Crystal; System; Theory; Result
gaseous In(OiPr); -; PBE0-D3(BJ); "d(In-O), centre to ligand 2.012 Å; partial charge on the central In from IAO population analysis 0.49 e; atoms-in-molecules (AIM) charge of the central In atom 0.70 e"
second intermediate in the aqueous cleavage of the In-O bond of In(OH)2(H2O)-OZn(OH)(H2O)2 (a cluster model of an oxide of In, Ga, Zn or Sn, such as IGZO or ITO) by HF; "3 further explicit waters, etchant at 1 mol/L, a path on which the metal first binds the new group; at this point: with the bond whole and a new group other than water on the metal"; B3LYP-D4/C-PCM; "In(central)–O(leaving) bond length 2.474 Å; interatomic distance between In and F in the new bond 2.080 Å; angle of the new bond relative to the bond to the leaving group 176 deg"
intermediate state in In-O bond cleavage by H3PO4(aq) in In2O3 modeled as the cluster In(OH)F(H2O)-OIn(OH)2(H2O); "3 further explicit waters, etchant at 1 mol/L, a path on which the metal first binds the new group; at this point: with the bond whole and a new group other than water on the metal"; B3LYP-D4/C-PCM; In(central)–O(leaving) bond length 2.149 Å
first intermediate in the aqueous cleavage of the In-O bond of In(OH)2(H2O)-OGa(OH)2(H2O) (a cluster model of an oxide of In, Ga, Zn or Sn, such as IGZO or ITO) by HF2⁻; "3 further explicit waters, etchant at 1 mol/L, a path on which the metal first binds the new group; at this point: with the bond whole and a new group other than water on the metal"; B3LYP-D4/C-PCM; "In(central)–O(leaving) bond length 2.204 Å; interatomic distance between In and F in the new bond 2.077 Å; angle of the new bond relative to the bond to the leaving group 97 deg"
the second transition state in the aqueous cleavage of the In-O bond of In(OH)2(H2O)-OIn(OH)2(H2O) (a cluster model of In2O3) by two HF; "3 further explicit waters, etchant at 1 mol/L, its parts already together, a path on which the metal first binds the new group; at this point: In-O breaks"; B3LYP-D4/C-PCM; "In(central)–O(leaving) bond length 3.044 Å; absolute value of the imaginary frequency 87 cm⁻¹"
the first transition state in the aqueous cleavage of the In-O bond of InF2(H2O)-OIn(OH)2(H2O) (a cluster model of In2O3) by HF with H3O⁺; "3 further explicit waters, etchant at 1 mol/L, its parts already together, a path on which the metal first binds the new group; at this point: In-F forms"; B3LYP-D4/C-PCM; "In(central)–O(leaving) bond length 2.099 Å; absolute value of the imaginary frequency 113 cm⁻¹; length of the partially formed In-F bond 2.862 Å; angle between the forming bond and the leaving-group bond 86 deg"
second intermediate in the aqueous cleavage of the In-O bond of In(OH)F(H2O)-OIn(OH)2(H2O) (a cluster model of In2O3) by H2O2 (keeping its O-O bond); "3 further explicit waters, etchant at 1 mol/L, a path on which the metal first binds the new group; at this point: with the bond whole and a new group other than water on the metal"; B3LYP-D4/C-PCM; In(central)–O(leaving) bond length 2.151 Å
gas-phase formation of In(HCOO)(CH3)2 and CH4 from In(CH3)3 and HCOOH by protonolysis; -; ωB97X-D3(BJ); "length of the new indium–oxygen bond in the first reaction product 2.26 Å; Mayer bond order of the new In-O bond in the first product 0.81; Hirshfeld charge q(In) in the first product 0.65 e; new H–C bond length in the second product 1.10 Å; H–C Mayer bond order in the second product (new bond) 1.00"
intermediate in the aqueous cleavage of the In-O bond of In(OH)2(H2O)-OIn(OH)2(H2O) (a cluster model of In2O3) by two HF; "3 further explicit waters, etchant at 1 mol/L, its parts already together, a path on which the metal first binds the new group; at this point: with the bond whole and a new group other than water on the metal"; B3LYP-D4/C-PCM; "In(central)–O(leaving) bond length 2.211 Å; interatomic distance between In and F in the new bond 2.065 Å; angle of the new bond relative to the bond to the leaving group 171 deg"
In2O3 model cluster In(OH)2(H2O)-OIn(OH)2(H2O) at the second intermediate of its indium–oxygen bond cleavage by H2SO4 in aqueous medium; "3 further explicit waters, etchant at 1 mol/L, its parts already together, a path on which the metal first binds the new group; at this point: with the bond whole and a new group other than water on the metal"; B3LYP-D4/C-PCM; In(central)–O(leaving) bond length 2.440 Å
second transition state in the aqueous cleavage of the In-O bond of In(OH)2(H2O)-OSn(OH)3 (a cluster model of an oxide of In, Ga, Zn or Sn, such as IGZO or ITO) by H2O2 (keeping its O-O bond); "3 further explicit waters, etchant at 1 mol/L, a path on which the metal first binds the new group; at this point: 2 H transfers"; B3LYP-D4/C-PCM; "In(central)–O(leaving) bond length 2.184 Å; absolute value of the imaginary frequency 1197 cm⁻¹"
second transition state in the aqueous cleavage of the In-O bond of In(OH)2(H2O)-OSn(OH)3 (a cluster model of an oxide of In, Ga, Zn or Sn, such as IGZO or ITO) by HF; "3 further explicit waters, etchant at 1 mol/L, a path on which the metal first binds the new group; at this point: In-O breaks"; B3LYP-D4/C-PCM; "In(central)–O(leaving) bond length 2.935 Å; absolute value of the imaginary frequency 106 cm⁻¹"